First-principles data

Calculations on a surface Au atom (bonded to 9 Au, and to Mo of the adsorbate; level with the adsorbate-free surface's top heavy atom; Au-Au 2.82 to 2.97 Å, Au-adsorbate Mo 3.12 Å) beside the adsorbed product of the step MoCl5 → MoCl4* + Cl* on bare Au(111) slab (at a coverage of 0.86/nm²) with RPBE ΔSCF on r2SCAN+rVV10 geometries (remark: its lab check passed, but had no case like this; the real surface's full reconstruction is left out; the product may have lower forms) yield an Au 4f7/2 BE (vs. E<sub>F</sub>, one-point calibration to experiment) of 83.71 eV and an E<sub>B</sub>(Au 4f7/2) − E<sub>B</sub>(substrate Au 4f7/2) of -0.24 eV.